Calculated properties

Nb2Ti3C5 in R-3m, No. 166, Ge_C (site 2 of 3), 1 in 20
functional: SOGGA11
density of states within about 0.4 eV of the Fermi level: 0.316 states/eV per atom

CoPtO4 in I41md, No. 109, Cu_Co, 1 in 4
functional: DFT-PBEsol
density of states within about 0.4 eV of the Fermi level: 0.652 states/eV per atom
spin polarisation near the Fermi level: -15.46 %
net spin moment of the cell: 6.414 μB
largest spin moment on one atom: 0.930 μB

MgHfBi in I4/mmm, No. 139, Ti_Hf, 1 in 10
functional: DFT-HSE06
density of states within about 0.4 eV of the Fermi level: 0.366 states/eV per atom

LaRhGa4Si2 in P4/mmm
functional: BEEF-vdW
density of states within about 0.4 eV of the Fermi level: 0.381 states/eV per atom

Zr3Se2Te4 in P-3m1, neutral Zr vacancy (next to 6 Te), 36-atom cell
functional: r²SCAN+rVV10
density of states within about 0.4 eV of the Fermi level: 0.352 states/eV per atom

Pt5In in P-62m, No. 189
functional: DFT-r2SCAN
density of states within about 0.4 eV of the Fermi level: 0.967 states/eV per atom

CaMnFeSi2 in I-4m2, No. 119
functional: DFT (LDA)
density of states within about 0.4 eV of the Fermi level: 0.625 states/eV per atom
spin polarisation near the Fermi level: -27.98 %
largest spin moment on one atom: 2.433 μB

Ti4Co7Ge6 in Im-3m, No. 229, Ni_Ti, 25% Ni
functional: DFT-PBEsol
density of states within about 0.4 eV of the Fermi level: 0.621 states/eV per atom

BaPt2Ga2 in P4/nmm, neutral Ga vacancy (5-fold site), 30-atom cell
functional: DFT-r2SCAN
density of states within about 0.4 eV of the Fermi level: 0.485 states/eV per atom

eta2-AlCu in C2/m, substitutional bismuth on the aluminum site (next to 5 Al and 6 Cu), 1 in 15
functional: DFT-PBEsol
density of states within about 0.4 eV of the Fermi level: 0.248 states/eV per atom

In6AlP3As4 in Cm, No. 8, neutral Al_As (site 3 of 4), 42-atom cell
functional: DFT-PBEsol
density of states within about 0.4 eV of the Fermi level: 0.428 states/eV per atom

Hf4NiSi in P4/mcc, No. 124, neutral Si_Ni, 24-atom cell
functional: DFT-r2SCAN
density of states within about 0.4 eV of the Fermi level: 0.806 states/eV per atom

CaIn2Bi in P4/mmm, No. 123
functional: DFT-r2SCAN
density of states within about 0.4 eV of the Fermi level: 0.425 states/eV per atom

Ti7Sn4 in C2/m, Ga substituting for Sn (10-fold site), 1 in 12
functional: DFT-r2SCAN
density of states within about 0.4 eV of the Fermi level: 0.941 states/eV per atom

Mn3SnC in Pm-3m, Ge substituting for C, 1 in 8
functional: DFT (LDA)
density of states within about 0.4 eV of the Fermi level: 1.199 states/eV per atom
spin polarisation near the Fermi level: -27.54 %
largest spin moment on one atom: 2.910 μB

SrAgCuSi2 in I-4m2, No. 119, Cd_Ag, 1 in 5
functional: DFT-HSE06
density of states within about 0.4 eV of the Fermi level: 0.251 states/eV per atom

TlMnVBr6 in P312, neutral H interstitial, 27-atom cell
functional: DFT-PBEsol
density of states within about 0.4 eV of the Fermi level: 0.425 states/eV per atom
spin polarisation near the Fermi level: 100 %
net spin moment of the cell: 22 μB
largest spin moment on one atom: 4.397 μB

CaY3Ag4 in P4/mmm, No. 123, neutral Ag_Y (site 2 of 3), 32-atom cell
functional: TM
density of states within about 0.4 eV of the Fermi level: 0.736 states/eV per atom

Pd3Ag7 in P-1, No. 2, Zn_Ag (site 3 of 4), 1 in 21
functional: HISS
density of states within about 0.4 eV of the Fermi level: 0.210 states/eV per atom

TaMo3S7Te in P3m1, neutral Ta interstitial, 36-atom cell
functional: rev-vdW-DF2
density of states within about 0.4 eV of the Fermi level: 0.241 states/eV per atom

CuAl7 in P4/mmm, No. 123, neutral V_Al (site 1 of 4), 32-atom cell
functional: HISS
density of states within about 0.4 eV of the Fermi level: 0.318 states/eV per atom

Sc4Ag2CuAl in R-3m, No. 166, neutral Cu_Al, 32-atom cell
functional: DFT-r2SCAN
density of states within about 0.4 eV of the Fermi level: 0.765 states/eV per atom

AgZn2Ga in P4/mmm, No. 123, Cu_Zn, 1 in 16
functional: DFT-HSE06
remark: doubtful: the k-mesh, or the interpolation on it, may be too coarse
density of states within about 0.4 eV of the Fermi level: 0.222 states/eV per atom

WReSe3S, atomically thin sheet
functional: DFT-PBEsol
density of states within about 0.4 eV of the Fermi level: 0.370 states/eV per atom

YNi5B2 in Immm, No. 71, neutral V_B, 32-atom cell
functional: DFT (LDA)
density of states within about 0.4 eV of the Fermi level: 0.602 states/eV per atom

HfTaCr in Imma, No. 74
functional: r²SCAN+rVV10
density of states within about 0.4 eV of the Fermi level: 0.952 states/eV per atom

UOs2Si2 in Fmmm, Bi substituting for Si, 1 in 16
functional: PBEsol+SOC
density of states within about 0.4 eV of the Fermi level: 1.130 states/eV per atom
net spin moment of the cell: 0.131 μB
largest spin moment on one atom: 1.124 μB
largest orbital moment on one atom, in size: 1.743 μB

LaGe in Pnma, No. 62, Ga_Ge, 6.25% Ga
functional: DFT-r2SCAN
density of states within about 0.4 eV of the Fermi level: 0.743 states/eV per atom

SrMoF6 in R-3, No. 148, O_F, 4.17% O
functional: GAM
remark: doubtful: the average over energy may be far from the value at the Fermi level itself, and can even change the other way
density of states within about 0.4 eV of the Fermi level: 0.419 states/eV per atom

Sr2Au3Al4Sb in P-4m2, No. 115, In_Au (4-fold site), 1 in 12
functional: HISS
density of states within about 0.4 eV of the Fermi level: 0.330 states/eV per atom

ZrTiMoIr in F-43m, No. 216
functional: DFT-r2SCAN
density of states within about 0.4 eV of the Fermi level: 0.727 states/eV per atom

In3Se4 in R-3m, No. 166, Pt_In (6-fold site), 1 in 12
functional: TM
density of states within about 0.4 eV of the Fermi level: 0.157 states/eV per atom